r2SCAN+rVV10 with HSE06 band edges gives Cl on the O site (ClO) in Cs2O2 (Immm) a zero phonon line (electron capture at charge 0) of 1.93 eV, a relaxation energy (electron capture at charge 0) of 0.92 eV, a mean phonon energy (electron capture at charge 0) of 27 meV, a lower bound on the Huang Rhys factor (electron capture at charge 0) of 33.6, a classical barrier to nonradiative capture (electron capture at charge 0) of 0.27 eV and an emission peak if radiative (electron capture at charge 0) of 1.00 eV. r2SCAN predicts that the (001) facet of Li3RhH6 (Pnma) (H termination above Li, 2 H and Rh) has an outer atoms move out from slab middle (H) of 0.15 Å. r2SCAN+rVV10 predicts that the (001) facet of C3H12Li2N6O7S (C2/c) (a half-occupied layer of H termination above a half-occupied layer of H, HON, H, N, Li, H2O, C3O3N2S, H2O, Li, N, H, HON and 2 H) has a surface energy of 0.27 J/m². HSE06 gives a Hf interstitial (Hf_i) in Hf3O3N2 (Cmcm) (remark: further charges may be stable) a transition level above valence band (+1/0) of 3.45 eV and a transition level below conduction band (+1/0) of 1.13 eV. r2SCAN predicts that the (010) facet of CdBeS2 (Pmc21) (Cd termination above S, from the bulk band edges) has an ionization potential of 5.95 eV. HSE06 gives La on Hf's site next to Si on Hf's site in HfO2 (Pca21) a binding energy (positive if they attract) (La_Hf(-1) + Si_Hf(+1) → La_Hf–Si_Hf(0)) of 0.83 eV and a binding energy (positive if they attract) (La_Hf(-1) + Si_Hf(0) → La_Hf–Si_Hf(-1)) of 0.71 eV. r2SCAN predicts that the (001) facet of Au4In (C2/m) (a half-occupied layer of In termination above Au) has a tensile surface stress averaged over directions of 1.1 N/m. r2SCAN+rVV10 predicts that the (010) facet of Sr5Cd2Sb5F (Cmcm) (Sr termination above 2 Cd, 2 Sb, F, Sb, 2 Sr, 2 Sr, Sb, F, 2 Sb, 2 Cd, Sr and Sr and, on the other side, a half-occupied layer of Sr termination above 2 Sb) has a mean surface energy of 0.71 J/m² and a mean tensile surface stress averaged over directions of 0.1 N/m. r2SCAN with HSE06 band edges predicts that a P monovacancy (VP) in ZnIn2SnP4 (I-42m) has a unpaired electrons (charge +1) of 0.00, a unpaired electrons (charge 0) of 1 and a unpaired electrons (charge -1) of 0.00. r2SCAN gives As interstitial migration in ordered ferroelectric HfZrO4 (q=+5) a migration barrier (along [1 0 0]) of 2.52 eV, a upper bound on the migration barrier (within the (0 1 0) plane) of 2.97 eV and a upper bound on the migration barrier (in all three dimensions) of 3.85 eV. HSE06 predicts that the (331) surface of Nd2Pt2O7 (Fd-3m) (ending in O over 2 Pt (out of NdPt3), O and O, from the bulk band edges) (remark: 4f levels left out) has an electron affinity of 3.65 eV. r2SCAN predicts that the (001) facet of YCr2Si2 (I4/mmm) (Si termination above 2 Cr) has a work function of 4.89 eV. r2SCAN+U gives the (010) facet of AgFe2Mo3O12 (P-1) (O termination above O and AgO) an outer atoms move out from slab middle (O) of -0.05 Å. HSE06 predicts that F in an interstitial position (F_i) in α-quartz SiO2 (remark: F_i(+1) can rearrange into a lower defect; F_i can rearrange into a lower defect; shallow levels aren't counted) has a highest stable charge of 1 e. r2SCAN+rVV10 gives the (103) facet of Ge5AsTe4 (I4/mmm) (a half-occupied layer of Ge termination above Te and Ge) a surface energy of 0.36 J/m². HSE06 gives Li on Zn's site next to Si on Zn's site in wurtzite ZnO (P63mc) (remark: shallow levels aren't counted) an only stable charge of 1 e.